Formula	Space group	System	Functional	BEEF-vdW uncertainty in the adsorption energy of CO [eV]
Ti₂P₃ (titanium phosphide)	P6₃/mmc, hexagonal	(0001) slab, slab: large	the study of adsorption in BEEF-vdW (on RPBE's structures)	0.18
Mo₂GaB₂ (molybdenum gallium boride)	I-4m2, tetragonal	(001) slab, slab: large	the study of adsorption in BEEF-vdW (on RPBE's structures)	0.15
Ti₈P₉ (titanium phosphide)	C2/m, monoclinic	(13-1) slab	the study of adsorption in BEEF-vdW (on RPBE's structures)	0.13